DFT results

compound, space group, functional, remark, net spin moment [μB per atom]
CsCoFeO₄, "R3, rhombohedral", HSE06, -, 0.00
TiNbVAl, "F-43m, cubic", r2SCAN, -, 0.25
YNi₄Cd, "F-43m, cubic", r2SCAN, the magnetic order is undecided, 0.10
LuNpF8, P422, r2SCAN, the magnetic order is undecided, 0.20
KCrHfO₄, "Pm, monoclinic", r²SCAN+U, -, 0.00
UMoC₂, "Pnma, orthorhombic", r2SCAN, the magnetic order is undecided, 0.00
Y₂CoCH₂, "Immm, orthorhombic", r2SCAN, -, 0.00
ZnMnS2, I-42d, PBE, -, 0.00
iodine trichloride, "P-1, triclinic", r²SCAN+rVV10, -, 0.00
protactinium pentafluoride, "R32, rhombohedral", r2SCAN, -, 0.00
hexagonal thulia, -, r2SCAN, 4f moments left out, 0.00
IrBi₂, "P-31m, trigonal", r2SCAN, -, 0.00
ErBrCl2, C2, vdW-DF3-opt2, 4f moments left out, 0.00
LuAuO₂, "R-3m, rhombohedral", PBE, -, 0.00
Cs₃AgSe, "Pnma, orthorhombic", r2SCAN, -, 0.00
NaLu₂O₂N, "P-3m1, trigonal", r2SCAN, -, 0.00
Ba₃CrO₅, "I4/mcm, tetragonal", PBE, -, 0.00
V₁₁FeB₈, "P2/m, monoclinic", r2SCAN, -, 0.09
Pt6Cu2B, Fm-3m, PBE, -, 0.00
Y2CoMnO6, P21/c, r²SCAN+U, -, 0.60
Nb₅C₄S, "R3m, rhombohedral", PBE, -, 0.00
silver monofluoride, "Pm-3m, cubic", HSE06, -, 0.00
KLaTiO₄, "P2₁/m, monoclinic", r2SCAN, -, 0.00
CsTc3Te3, P63/m, PBEsol, the magnetic order is undecided, 0.27
CrP₂O₆, "I4₁22, tetragonal", PBE, -, 0.44
NiC2O4, P21/c, r²SCAN+U, -, 0.00
K₂NaGdCl₆, "I4/m, tetragonal", r²SCAN+rVV10, the magnetic order is undecided, 0.70
Ti₂(CN₂)N₂, "P-3m1, trigonal", r2SCAN, -, 0.00
Te2O2F8, P-1, r²SCAN+D4, -, 0.00
Ba2Fe5O8(BO3), P3, HSE06, -, 0.26
LaNiGeH, "Cc, monoclinic", r2SCAN, -, 0.00
Y₂NH₃, "I-42d, tetragonal", r2SCAN, -, 0.00